Computed values

At the DFT (r2SCAN) level, Li7TaO6 [R3] (+2.4% biaxial strain in the (0001) plane) shows a strain normal to the (0001) plane of -1.609 %.
At the DFT (r2SCAN) level, trigonal In2AlP2As [P3m1] (-0.5% biaxial strain in the (0001) plane) shows a strain normal to the (0001) plane of 0.276 %.
According to hybrid DFT (HSE06), rhombohedral AcRhH6 [R-3m] (-1% biaxial strain in the (0001) plane) has a strain normal to the (0001) plane of 0.711 %.
At the DFT (r2SCAN) level, rhombohedral Ba3Lu4O9 [R32] (-2% biaxial strain in the (0001) plane) shows a strain normal to the (0001) plane of 1.055 %.
According to rVV10, trigonal VSnS2Se2 [P-3m1] (+1% biaxial strain in the (0001) plane) has a strain normal to the (0001) plane of -1.091 %.
According to DFT (r2SCAN), rhombohedral InAl4N5 [R-3m] (-0.8% biaxial strain in the (0001) plane) has a strain normal to the (0001) plane of 0.192 %.
At the hybrid DFT (HSE06) level, RbLiSnCl6 [P312] (-0.8% biaxial strain in the (0001) plane) shows a strain normal to the (0001) plane of 0.792 %.
According to r2SCAN+D3(BJ), rhombohedral In4Se3S [R3m] (+1% biaxial strain in the (0001) plane) has a strain normal to the (0001) plane of -0.774 %.